DFT results

[r2SCAN+rVV10] Co native oxide surface model: wurtzite CoO(0001), 5.7 OH/nm², all bridging, reaction MoO2Cl2 → MoO2Cl* + Cl* at a full inhibitor layer of butanethiol (bound by BuSH + OH* → C4H9S* + H2O; 5.7 per nm²), less one molecule per cell,, 1.40 nm² cell (remark: not checked against measurements; from a constrained structure, not a true saddle; the top may be a constrained point on the way into the layer): E_TS relative to the separated reactants = -0.17 eV, transition-state destabilization by the inhibitor (positive if raised), inhibited minus uninhibited surface at their respective best sites = 2.31 eV
[transition-state theory on r2SCAN+rVV10] bare Cu(111), reaction Ru(chd)(CO)3 → Ru(chd)(CO)2* + CO* (Ru(chd)(CO)3 = tricarbonyl(1,3-cyclohexadiene)ruthenium) at a full inhibitor layer of butanethiol (bound by BuSH → C4H9S* + ½ H2; 6.1 per nm²), 1.48 nm² cell, gas at 10 Pa (remark: not checked against measurements; a surface atom is drawn up, over an unknown barrier; from a constrained structure, not a true saddle; the final products' energy is unknown; with estimated vibrations): common logarithm of the net per-site reaction rate in s⁻¹ at 150 °C, competition from other reactions ignored = -52.8, common logarithm of the net per-site reaction rate in s⁻¹ at 250 °C, competition from other reactions ignored = -43.0, common logarithm of the net per-site reaction rate in s⁻¹ at 350 °C, competition from other reactions ignored = -36.4
[transition-state theory on ωB97M-V//r2SCAN+rVV10] aminated monoclinic HfO2(001) surface with 3.8 NH2 and 3.8 OH groups per nm² (all in bridging sites), HfCl4 adsorbed on a full inhibitor layer of aniline (bound by aniline + NH2* → C6H6N* + NH3; 3.8 per nm²), less one molecule per cell,, 1.06 nm² cell, gas at 10 Pa (remark: not checked against measurements; the slab has a lower form; with estimated vibrations): log10 of the equilibrium fractional coverage by the intact molecule at 250 °C, ignoring reactions = 0.0
[optB88-vdW//r2SCAN+rVV10] Si(100)-(2×1) with H-Si-Si-H surface dimers (one H per dimer atom), reaction Si-H* + SnCl4 → Si-SnCl3* + HCl, 1.18 nm² cell (remark: r2SCAN+rVV10 missed its lab check on barriers; an approximate top, which may be no true saddle): energy barrier with respect to the adsorbed state = 1.08 eV, E_TS relative to the separated reactants = 0.58 eV
[optB88-vdW//r2SCAN+rVV10] low-cristobalite SiO2(101) carrying 4.9 surface-bound NH2 species per nm², reaction N-H* + RuCp2 → N-Ru(C5H5)* + CpH (RuCp2 = bis(cyclopentadienyl)ruthenium), 1.63 nm² cell (remark: r2SCAN+rVV10 missed its lab check on barriers; a higher saddle may lie on the way; the slab has a lower form; the surface is metastable, as it has a lower form): energy barrier with respect to the adsorbed state = 2.40 eV, E_TS relative to the separated reactants = 1.47 eV
[rev-vdW-DF2//r2SCAN+rVV10] pristine Ru(0001), reaction Ru(acac)2(CO)2 → Ru(acac)2(CO)* + CO* (Ru(acac)2(CO)2 = bis(acetylacetonato)dicarbonylruthenium) at a full inhibitor layer of acetylacetone (enol) (bound by Hacac → C5H7O2* + ½ H2; 2.5 per nm²), 1.57 nm² cell (remark: not checked against measurements; a higher saddle may lie on the way; from a constrained structure, not a true saddle): E_TS relative to the separated reactants = 0.70 eV, energy barrier with respect to the adsorbed state = 1.35 eV, transition-state destabilization by the inhibitor (positive if raised), inhibited minus uninhibited surface at their respective best sites = 3.70 eV
[rev-vdW-DF2//r2SCAN+rVV10] pristine C54-TiSi2(001), reaction Hf(MeCp)2Me2 → C14H19Hf* + H* (by C-H scission; Hf(MeCp)2Me2 = dimethylbis(methylcyclopentadienyl)hafnium), 1.57 nm² cell (remark: not checked against measurements; other bonds change too; the slab has a lower form): adsorbed-product state energy with respect to the isolated reactants = -0.83 eV
[transition-state theory on rev-vdW-DF2//r2SCAN+rVV10] pristine W(110), tetrakis(dimethylamido)hafnium adsorbed on a full inhibitor layer of FC6H4NH2 (bound by FC6H4NH2 → C6H5NF* + ½ H2; 2.7 per nm²), less one molecule per cell,, 1.48 nm² cell, gas at 10 Pa (remark: not checked against measurements; with estimated vibrations): log10 of the equilibrium fractional coverage by the intact molecule at 250 °C, ignoring reactions = -10.4